Simulation summary

Calculations on c-C5H5(a) → c-[CCHCHCHCH](a) + H(a) on Ir(100) with harmonic transition-state theory on RPBE//rev-vdW-DF2 yield a log10 of the forward rate constant in s⁻¹ (200 °C) of 0.7, a log10 of the forward rate constant in s⁻¹ (300 °C) of 2.9, a log10 of the forward rate constant in s⁻¹ (400 °C) of 4.5 and a log10 of the backward rate constant in s⁻¹ (300 °C, per site at unit coverages) of 7.1. Calculations on the reaction (CH3)2NNH2* → N(CH3)2* + NH2* on Rh(111) precovered with 1.9 (MeCp) per nm² (1.57 nm² cell) with harmonic transition-state theory on optB88-vdW//rev-vdW-DF2 (remark: the same calculation in rev-vdW-DF2 missed its lab check on clean surfaces' barriers; may be too fast, as any rise to the separated fragments isn't counted) yield a log10 of the forward rate constant in s⁻¹ (200 °C) of 9.4, a log10 of the forward rate constant in s⁻¹ (300 °C) of 10.0 and a log10 of the forward rate constant in s⁻¹ (400 °C) of 10.4. Calculations on the reaction MoCp2Cl2* → Mo(cyclo[CCHCHCHCH])CpCl2* + H* on Mo(110) precovered with 1.7 (Cp) per nm² (1.75 nm² cell) with harmonic transition-state theory on r²SCAN+rVV10//rev-vdW-DF2 (remark: the same calculation in rev-vdW-DF2 missed its lab check on clean surfaces' barriers; an adsorbed state may be short-lived; the barrier may be too low, as DFT didn't follow the whole path; may be too fast, as any rise to the separated fragments isn't counted) yield a log10 of the forward rate constant in s⁻¹ (200 °C) of 9.3, a log10 of the forward rate constant in s⁻¹ (300 °C) of 9.9 and a log10 of the forward rate constant in s⁻¹ (400 °C) of 10.4. Calculations on the dissociation of adsorbed CF into C and F adatoms on Ru(0001) with 5.9 preadsorbed I atoms per nm² (1.02 nm² cell) with harmonic transition-state theory on optB88-vdW//rev-vdW-DF2 (remark: the same calculation in rev-vdW-DF2 missed its lab check on clean surfaces' barriers) yield a log10 of the forward rate constant in s⁻¹ (200 °C) of 1.8, a log10 of the forward rate constant in s⁻¹ (300 °C) of 3.8, a log10 of the forward rate constant in s⁻¹ (400 °C) of 5.2 and a log10 of the backward rate constant in s⁻¹ (300 °C, per site at unit coverages) of 1.5.